{"formula": "tetragonal TiAu4Zn3", "sg": "P4/mmm", "xc": "r2SCAN meta-GGA", "volume [Å³ per atom]": 16.0}
{"formula": "orthorhombic Pd4Au", "sg": "Immm", "case": "biaxially strained by +1.5% in the (010) plane", "xc": "HSEsol", "volume [Å³ per atom]": 15.0}